an O vacancy near the interface of orthorhombic Hf0.5Zr0.5O2(100) on amorphous SiO2, 0.3 Å into the orthorhombic Hf0.5Zr0.5O2 from interface 1, at a site bonded to 1 Hf + 1 Si + 1 Zr by HSE06 (remark: one site in one model; this method missed its lab check) → vertical level above valence band of orthorhombic Hf0.5Zr0.5O2 (charge -1 to -2) 5.81 eV, relaxation energy after the vertical transition from charge -1 to -2 0.76 eV, vertical level above valence band of orthorhombic Hf0.5Zr0.5O2 (charge -2 to -1) 4.08 eV, relaxation energy after the vertical transition from charge -2 to -1 0.97 eV, mass-weighted distortion ΔQ (-1/-2) 2.8 amu^½ Å